Calculated properties

[CCSD(T)//PBE0-D3(BJ)] gas-phase reaction BMe2(NEt2) → BHMe2 + EtN=CHMe (remark: not checked against measurements): one-step activation enthalpy at 298 K = 231.9 kJ/mol
[PBE0-D3(BJ)] the gas-phase reaction In(OEt)3 → In(OH)(OEt)2 + C2H4 (remark: not checked against measurements): one-step activation enthalpy at 298 K = 239.5 kJ/mol, single-step entropy of the transition state relative to the reactants at 298 K and 1 bar = 10 J/(mol K)
[PBE0-D3(BJ)] the gas-phase reaction Ga(nBu)Cl2 → GaHCl2 + C4H8, C4H8: 1-butene (remark: the same calculation in ωB97M-V missed its lab check): one-step activation enthalpy at 298 K = 171.7 kJ/mol, single-step entropy of the transition state relative to the reactants at 298 K and 1 bar = -8 J/(mol K)
[ωB97M-V//ωB97X-D3(BJ)] BCl₃ + SiCl₃ → BCl₂ + SiCl₄ (abstraction, gas phase) (remark: this method missed its lab check on activation energies): enthalpy of activation at 298 K (doublet pathway, from separated reactants) = 61.1 kJ/mol
[PW6B95-D3(BJ)//ωB97X-D3(BJ)] gas-phase abstraction Ru(EtCp)2 + OH → Ru(cyclo[C(CH2CH2)CHCHCHCH])(EtCp) + H2O (remark: the same calculation in ωB97M-V missed its lab check on activation energies): enthalpy of activation at 298 K (doublet pathway, from separated reactants) = -18.3 kJ/mol
[PBE0-D3(BJ)//ωB97X-D3(BJ)] protonolysis channel of the gas-phase NbF₅ + CH₃CH(CH₃)OH reaction leading to Nb(CH₃CH(CH₃)O)F₄ + HF (remark: the same calculation in ωB97M-V missed its lab check on activation energies; the saddle lies below the separated products): enthalpy of activation at 298 K (singlet pathway, from separated reactants) = -10.2 kJ/mol
[CCSD(T)//PBE0-D3(BJ)] the gas-phase reaction La(OEt)3 + NH3 → La(NH2)(OEt)2 + EtOH (remark: not checked against measurements; the saddle lies below the separated products; the reactants first form a complex; the barrier from the reactants' complex may be much higher): enthalpy of activation at 298 K (one step, relative to separated reactants) = -8.7 kJ/mol
[ωB97M(2)//ωB97M-V] gas-phase reaction Zr(nPr)4 → ZrH(nPr)3 + propene (remark: not checked against measurements; the saddle lies below the separated products): one-step activation enthalpy at 298 K = 87.4 kJ/mol
[CCSD(T)//PBE0-D3(BJ)] gas-phase reaction AlH2(iBu) → AlH + isobutane (remark: not checked against measurements): one-step activation enthalpy at 298 K = 293.2 kJ/mol
[r2SCAN-D4//ωB97X-D3(BJ)] gas-phase reaction SiCl3(CH2CH2CH3) + SiH3OSiOSiH3 → SiCl(OSiH3)2(SiCl2(CH2CH2CH3)), second reactant: a molecular model of a twofold Si, which is a silylene; surface modeled: silica (remark: not checked against measurements): enthalpy of activation at 298 K (singlet pathway, from separated reactants) = 33.2 kJ/mol
[ωB97M-V//PBE0-D3(BJ)] gas-phase reaction W(NEt2)6 → WH(NEt2)5 + EtN=CHMe (remark: not checked against measurements): one-step activation enthalpy at 298 K = 243.0 kJ/mol, one-step activation free energy at 298 K and 1 bar = 244 kJ/mol, one-step activation free energy at 500 K and 1 bar = 244 kJ/mol, one-step activation free energy at 700 K and 1 bar = 243 kJ/mol
[CCSD(T)//PBE0-D3(BJ)] gas-phase reaction Pt(Me-amd)2 + H2O → Pt(OH)(Me-amd) + HMe-amd, Me-amd: N,N'-dimethylacetamidinato (remark: not checked against measurements; the saddle lies below the separated products; the barrier from the reactants' complex may be much higher): enthalpy of activation at 298 K (one step, relative to separated reactants) = 75.2 kJ/mol
[r2SCAN-D4//ωB97X-D3(BJ)] gas-phase abstraction CuI + H → Cu + HI (remark: the same calculation in ωB97M-V missed its lab check on activation energies; the saddle lies below the separated products): enthalpy of activation at 298 K (doublet pathway, from separated reactants) = -69.9 kJ/mol
[ωB97M-V//ωB97X-D3(BJ)] gas-phase oxidative addition MoCp2 + H2O → MoHCp2(OH) (remark: this method missed its lab check on activation energies): enthalpy of activation at 298 K (singlet pathway, from separated reactants) = 59.0 kJ/mol
[PBE0-D3(BJ)] the gas-phase reaction Al(iPr)3 + HF → Al(iPr)2F + C3H8 (remark: not checked against measurements; the reactants first form a complex; the barrier from the reactants' complex may be much higher): enthalpy of activation at 298 K (one step, relative to separated reactants) = -30.6 kJ/mol, Eyring activation entropy of one step at 298 K and 1 bar, with separated reactants as reference = -159 J/(mol K)
[ωB97M-V//ωB97X-D3(BJ)] formation of WO₂(N(CH₃)₂)Cl and SiH₃Cl from WO₂Cl₂ and SiH₃N(CH₃)₂ in the gas phase (remark: not checked against measurements): enthalpy of activation at 298 K (singlet pathway, from separated reactants) = 8.1 kJ/mol
[CCSD(T)//PBE0-D3(BJ)] gas-phase reaction SiH2Me2 + H2O → SiHMe2(OH) + H2 (remark: not checked against measurements; the barrier from the reactants' complex may be much higher): enthalpy of activation at 298 K (one step, relative to separated reactants) = 156.8 kJ/mol
[ωB97M-V//PBE0-D3(BJ)] gas-phase reaction LiCp + H2O → Li(OH) + CpH (remark: not checked against measurements; the saddle lies below the separated products; the barrier from the reactants' complex may be much higher): enthalpy of activation at 298 K (one step, relative to separated reactants) = 41.7 kJ/mol, apparent Gibbs free energy barrier of the single step at 298 K and 1 bar, relative to infinitely separated reactants = 76 kJ/mol, apparent Gibbs free energy barrier of the single step at 500 K and 1 bar, relative to infinitely separated reactants = 100 kJ/mol, apparent Gibbs free energy barrier of the single step at 700 K and 1 bar, relative to infinitely separated reactants = 123 kJ/mol
[r2SCAN-D4//PBE0-D3(BJ)] the gas-phase reaction Al(CH3)BrCl → AlCl + CH3Br (remark: the same calculation in ωB97M-V missed its lab check on main-group barriers; the program warned about an electronic state): ΔH‡(298 K), single step = 400.8 kJ/mol
[r2SCAN-D4//PBE0-D3(BJ)] the gas-phase reaction PdCp(allyl) + H2 → Pd(allyl)H + CpH (remark: not checked against measurements; the saddle lies below the separated products; oxidative addition wasn't searched): enthalpy of activation at 298 K (one step, relative to separated reactants) = 82.0 kJ/mol
[PBE0-D3(BJ)//ωB97X-D3(BJ)] the gas-phase ligand exchange MoF6 + SiH2I2 → MoF5I + SiH2FI (remark: not checked against measurements): enthalpy of activation at 298 K (singlet pathway, from separated reactants) = 92.0 kJ/mol
[ωB97M-V//PBE0-D3(BJ)] gas-phase reaction Nb((CH3)3CN)(N(CH3)2)3 → Nb((CH3)3CN)(CH3NCH2)(N(CH3)2) + HN(CH3)2 (remark: this method missed its lab check on main-group barriers; the saddle lies below the separated products): ΔH‡(298 K), single step = 147.1 kJ/mol
[r2SCAN-D4//ωB97X-D3(BJ)] gas-phase abstraction Co(acac)2 + H → Co(CH3C(O)CHC(CH2)O)(acac) + H2, acac: acetylacetonate (remark: the same calculation in ωB97M-V missed its lab check on activation energies): activation enthalpy at 298 K (from separated reactants, quintet path) = -4.3 kJ/mol
[CCSD(T)//PBE0-D3(BJ)] gas-phase reaction SiMeCl3 + H2O → SiCl3(OH) + CH4 (remark: not checked against measurements; the barrier from the reactants' complex may be much higher): enthalpy of activation at 298 K (one step, relative to separated reactants) = 195.1 kJ/mol